Task: estimate the PET-OMAD-S (machine-learned potential) result for monoclinic MgZn4Se4S (C2).
Answer: cell volume per atom 22.4 Å^3/atom

Q: What does vdW-DF3-opt1 give for orthorhombic TiTa5NiPt (Pmm2)?
A: The cell volume per atom is 16.3 Å^3/atom.

Task: estimate the DFT-PBEsol result for cubic Hf2Zr6ON (Fm-3m).
Answer: cell volume per atom 18.1 Å^3/atom

Task: estimate the DFT-PBEsol result for trigonal PdNiCuIn2 (P3m1).
Answer: cell volume per atom 16.6 Å^3/atom

Q: What does DFT-PBEsol give for Ca4Mg (I4/m)?
A: The cell volume per atom is 36.8 Å^3/atom.

Q: What does DFT-r2SCAN give for orthorhombic RbCuZnS2 (Cmme)?
A: The cell volume per atom is 23.2 Å^3/atom.

Task: estimate the OFR2 result for Co7Pt (Fm-3m).
Answer: cell volume per atom 11.1 Å^3/atom

Q: What does r2SCAN+rVV10 give for rhombohedral Ge3AsO4F3 (R3)?
A: The cell volume per atom is 16.0 Å^3/atom.

Task: estimate the EAM (force field) result for hexagonal PtPd5 (P-6m2).
Answer: cell volume per atom 14.8 Å^3/atom

Task: estimate the r2SCAN+rVV10 result for rhombohedral Au6CuSn12 (R-3).
Answer: cell volume per atom 25.1 Å^3/atom

Q: What does DFT-r2SCAN give for triclinic Ba2Pt2Ga3Pb (P1)?
A: The cell volume per atom is 25.1 Å^3/atom.

Task: estimate the LAK result for tetragonal Mn2RhAuSb2 (P-4m2).
Answer: cell volume per atom 21.4 Å^3/atom

Task: estimate the SevenNet-0 (machine-learned potential) result for orthorhombic Lu2Sc2In2O (Fmmm) (remark: doubtful: it relaxed to a cell whose proportions differ from the given one's by over 8%).
Answer: cell volume per atom 22.4 Å^3/atom

Q: What does DFT-r2SCAN give for Cd3SnS2Se2 (Pmm2)?
A: The cell volume per atom is 22.6 Å^3/atom.

Q: What does DFT-r2SCAN give for tetragonal Cs2VF2Br4 (I4/mmm)?
A: The cell volume per atom is 33.2 Å^3/atom.

Task: estimate the DFT-PBEsol result for orthorhombic Ti3GaC (Cmcm).
Answer: cell volume per atom 13.7 Å^3/atom